monoclinic TeS$_2$ (space group C2) was studied in LDA, where its calculated minimum direct band gap equals 1.755 eV.

Within HSE06, InGaNAs (space group Pmc21) is found to have a formation energy per atom of -0.19 eV atom⁻¹.